According to r2SCAN, CrSnOsO6 (chromium tin osmium oxide) (P42nm) has a density of 7.73 g/cm³, an energy above competing phases of 41 meV/atom and a cohesive energy of 5.24 eV/atom.